Simulation summary

transition-state theory on r²SCAN+rVV10 predicts that a single Nb adatom on Ir(111) (remark: this method missed its lab check on barriers) has a rate per path of hopping in the easiest direction (25 °C) of 8800 s⁻¹, a rate per path of hopping in the easiest direction (100 °C) of 460000 s⁻¹, a rate per path of hopping in the easiest direction (250 °C) of 4.2e+07 s⁻¹ and a rate per path of hopping in the easiest direction (400 °C) of 5.1e+08 s⁻¹.

transition-state theory on RPBE predicts that a single H atom adsorbed on Mo(100) (remark: the same calculation in r2SCAN+rVV10 missed its lab check on barriers; the search for paths was incomplete; a saddle lies slightly off the traced path; the prefactor is assumed, and may be tenfold off; only a scale, as the barrier is under 3 kT) has a rate per path of hopping in the easiest direction (250 °C) of 5.8e+11 s⁻¹ and a rate per path of hopping in the easiest direction (400 °C) of 1.4e+12 s⁻¹.

transition-state theory on r²SCAN+rVV10 gives a single S atom adsorbed on Al(111) (remark: this method missed its lab check on barriers) a rate per path of hopping in the easiest direction (25 °C) of 8600 s⁻¹, a rate per path of hopping in the easiest direction (100 °C) of 500000 s⁻¹, a rate per path of hopping in the easiest direction (250 °C) of 5.1e+07 s⁻¹ and a rate per path of hopping in the easiest direction (400 °C) of 6.6e+08 s⁻¹.

transition-state theory on RPBE with r²SCAN+rVV10's prefactor gives a single Ir atom adsorbed on Au(111) at a biaxial strain of −3% (remark: not checked against measurements; functionals disagree on its spin) a rate per path of hopping in the easiest direction (25 °C) of 1.7e+09 s⁻¹, a rate per path of hopping in the easiest direction (100 °C) of 7.5e+09 s⁻¹, a rate per path of hopping in the easiest direction (250 °C) of 4.2e+10 s⁻¹ and a rate per path of hopping in the easiest direction (400 °C) of 1.1e+11 s⁻¹.